Crystal; Space group; Case; Functional; Remark; Result
Ag3Bi3SnSe8; R-3m, No. 166; -; HSE06 + spin-orbit coupling; -; "undoped electrical conductivity over relaxation time along the a axis at 300 K 0.00063 ×10¹⁸ per Ω m s; undoped electrical conductivity over relaxation time along the a axis at 600 K 0.14 ×10¹⁸ per Ω m s; undoped electrical conductivity over relaxation time along the a axis at 900 K 1.1 ×10¹⁸ per Ω m s; undoped electrical conductivity over relaxation time along the c axis at 300 K 0.00026 ×10¹⁸ per Ω m s; undoped electrical conductivity over relaxation time along the c axis at 600 K 0.066 ×10¹⁸ per Ω m s; undoped electrical conductivity over relaxation time along the c axis at 900 K 0.60 ×10¹⁸ per Ω m s"
Li2MnF5; C2/c; -; r²SCAN+U and HSE06; -; highest polar LO phonon frequency 699 cm⁻¹
CdAl4O7; C2/c, No. 15; -; r²SCAN; -; E_form -2.9 eV/atom
AsS2; C2, No. 5; holes in the valence band; r²SCAN + spin-orbit coupling; -; "absolute Seebeck coefficient S(T = 600 K) at doping level N = 1e+18 cm⁻³ 656 μV/K; absolute Seebeck coefficient S(T = 600 K) at doping level N = 1e+19 cm⁻³ 458 μV/K; absolute Seebeck coefficient S(T = 600 K) at doping level N = 1e+20 cm⁻³ 266 μV/K; absolute Seebeck coefficient S(T = 600 K) at doping level N = 1e+21 cm⁻³ 106 μV/K"
Ca3Cu2Zn2As4; P-3m1, No. 164; -; r²SCAN; -; "phonon free energy at 50 K 28 meV per atom; phonon free energy at 100 K 24 meV per atom; phonon free energy at 200 K 4 meV per atom; phonon free energy at 298 K -27 meV per atom; phonon free energy at 600 K -166 meV per atom; phonon free energy at 1000 K -410 meV per atom"
TiCoBi; F-43m; -; r²SCAN; without LO-TO splitting; top zone-centre optical mode 239 cm⁻¹
PrCrGe3; P6_3/mmc, No. 194; -; r²SCAN; without LO-TO splitting; top zone-centre optical mode 283 cm⁻¹
Ag5MgSbO6; P-31c; -; r²SCAN; -; "high-frequency relative permittivity 6.65; ε_ionic 5.34; refractive index n 2.58; birefringence magnitude 0.015; sub-gap reflectivity R 0.195; electronic polarisability 27.0 Å³ per formula unit"
SrCa2CuF8; P-1; at 300 K; r²SCAN; -; "phonon thermal conductivity along the a axis 1.6 W/mK; lattice thermal conductivity κl in the b direction 1.8 W/mK; c-axis phonon thermal conductivity kph 1.8 W/mK"
NaVF4; P2_1/c, No. 14; at 300 K; r²SCAN+U; -; "single-grain lattice thermal conductivity κl (a axis, 100 nm grain) 1.4 W/mK; phonon thermal conductivity in the b direction inside one 100 nm grain 1.9 W/mK; κL along c in a single 100 nm grain 2.1 W/mK"
thiogallate-type CdAl2Se4; -; -; r²SCAN+rVV10 and r²SCAN; -; 16 component of the elastic stiffness tensor in Voigt notation -1.5 GPa
ordered CuIn0.5Al0.5SeS; P1, No. 1; electron carriers; HSE06 + spin-orbit coupling; -; "absolute Seebeck coefficient S(T = 900 K) at doping level N = 1e+18 cm⁻³ -422 μV/K; absolute Seebeck coefficient S(T = 900 K) at doping level N = 1e+19 cm⁻³ -232 μV/K; absolute Seebeck coefficient S(T = 900 K) at doping level N = 1e+20 cm⁻³ -88 μV/K"